Calculated properties

With DFT-PBE, we obtain for Ga₂BAs₃ (#44) ((010)-plane biaxial strain: -3%) a mean atomic volume of 19.3 Å3/atom.

Calculations on thorium diantimonide (#129) with MACE-MPA-0 (machine-learned potential) yield a formation energy per atom of -0.78 eV/atom.

With DFT-PBE, we obtain for an atomically thin sheet of Mo₂SSe₃ (uniaxial strain of +2% parallel to the shortest primitive vector) a unit-cell edge length a of 3.349 angstrom, a lattice parameter b of 5.655 angstrom, an average nearest-neighbor distance ⟨dNN⟩ of 2.474 angstrom, a z_max − z_min of the atomic positions of 3.375 angstrom, a shortest S nearest-neighbour distance of 2.405 angstrom and a maximum distance from S to its first-shell neighbors of 2.430 angstrom.

Calculations on Hg₅Se₂Te₃ (#8) with Stillinger-Weber (force field) yield a lowest zone-center optical phonon frequency (negative if imaginary) of 41.62 cm⁻¹.

With PBE+D3(BJ), we obtain for TaNbS₃Se (#156) a ρ of 6.394 g/cm³, an average nearest-neighbor distance ⟨dNN⟩ of 2.487 angstrom, a unit-cell edge length a of 3.333 angstrom, a c-axis length of 12.12 angstrom and a ⟨dNN⟩ (Nb site, 6-fold coordination) of 2.473 angstrom.

With PET-OMat-S (machine-learned potential), we obtain for FeCoTi₄O₈ (#216) a mean atomic volume of 11.2 Å3/atom.

Calculations on mercury monobromide (#139) with HSE06@PBE yield a computed band gap Eg of 2.71 eV.

Calculations on MgHfOs₂C₄ (#99) with PET-OMAD-S (machine-learned potential) yield a formation energy per atom of 0.39 eV/atom.